According to r2SCAN+U+rVV10, FeSb2C6O6F12 in P4/mnc has a total magnetic moment per atom of 0.00 μB per atom.